Computed values

Calculations on the band of the antisymmetric Si-C stretch of CH3 bonded to Si (mixed with the rock of CH3 bonded to Si; 3 modes per cell) on (101) face of α-cristobalite SiO2 bearing 2.4 –OSi(CH3)3 and 2.4 –OH groups per square nanometer (in-plane cell area of 1.6 nm²) with r²SCAN+rVV10 (remark: such values missed their lab check in r2SCAN+rVV10; one of several forms of this termination; less sure, as it couples to atoms that were held) yield a harmonic wavenumber (intensity-weighted mean) of 693 cm-1 and a harmonic wavenumber with D in place of H of 558 cm-1.

With PBEsol, we obtain for the band of the rock of NH2 bonded to Si (mixed with the Si-N stretch of NH2 bonded to Si; motion of the slab's own bonds; the higher in wavenumber of 2 such; 5 modes per cell) at the reacting site before the step N-MoF5* + NH3 → N-MoF4(NH2)* + HF (earlier: MoF6 binds at N-H and loses F as HF; one surface proton had also moved) on β-Si3N4(0001) with NH2 and NH coverages of 6.0 and 6.0 nm⁻² (in-plane cell area of 1.5 nm²) (remark: such values missed their lab check in r2SCAN+rVV10) a harmonic wavenumber (intensity-weighted mean) of 857 cm-1.

Calculations on the band of the antisymmetric C-H stretch of CH3 bonded to Ga (4 modes per cell) at the reacting site after the step Ga(CH3)3(g) → Ga(CH3)2* + CH3* (at two bonded surface atoms (bare Si and bare Si)) on otherwise H-covered Si(110) (1.3 nm² cell) with r²SCAN+rVV10 (remark: the product may have lower forms) yield a harmonic wavenumber (intensity-weighted mean) of 3099 cm-1, an anharmonic wavenumber (Morse estimate) of 2971 cm-1 and a harmonic wavenumber with D in place of H of 2292 cm-1.

Calculations on the band of the O-H stretch of OH bonded to Mo (one mode per cell) at the reacting site after the step O-MoO2Cl* + H2O → O-MoO2(OH)* + HCl (earlier: MoO2Cl2 binds at O-H and loses Cl as HCl) on hydroxylated (-111) surface of monoclinic HfO2 with 2.3 terminal OH/nm² and 2.3 bridging OH/nm² (in-plane cell area of 1.3 nm²) with rev-vdW-DF2 (remark: such values missed their lab check in r2SCAN+rVV10; the product may have lower forms) yield a harmonic wavenumber of 3680 cm-1.

Calculations on the band of the symmetric W-F stretch of F bonded to W (one mode per cell) at the reacting site after the step O-WF5* + H2O → O-WF4(OH)* + HF (earlier: WF6 binds at O-H and loses F as HF) on a-InGaZnO4 with 6.9 surface OH sites per nm² (in-plane cell area of 1.2 nm²) with r²SCAN+rVV10 (remark: such values missed their lab check in r2SCAN+rVV10; one small patch, and a learned potential made the glass; the product may have lower forms) yield a harmonic wavenumber of 654 cm-1 and a harmonic wavenumber with D in place of H of 652 cm-1.